Computed values

Calculations on TiS2(0001) (P-3m1)/InF3(11-20) (R-3c), coincidence cell 3 with r2SCAN+rVV10 yield a work of separation (WoS) of 0.192 J/m², a shortest distance across the interface of 2.85 Å and a dipole potential step across the interface of -0.297 eV.

With r2SCAN+rVV10, we obtain for ScPO4(100) (I41/amd)/HfSiO4(100) (I41/amd) a work of separation (WoS) of 2.36 J/m², a shortest distance across the interface of 2.08 Å and a dipole potential step across the interface of 0.00103 eV.

Calculations on Cr2O3(0001) (R-3c)/Ga2O3(0001) (R-3c) with r2SCAN+rVV10 yield a work of separation (WoS) of 3.44 J/m², a shortest distance across the interface of 2.03 Å and a dipole potential step across the interface of -0.200 eV.

Calculations on NaI(100) (Fm-3m)/YNiBi(100) (F-43m) with r2SCAN+rVV10 yield a work of separation (WoS) of 0.871 J/m², a shortest distance across the interface of 2.77 Å and a dipole potential step across the interface of -1.33 eV.